First-principles data

HSE06 hybrid DFT run on La4Si2O7S3 (I41/amd) finished: calculated least direct gap = 3.74 eV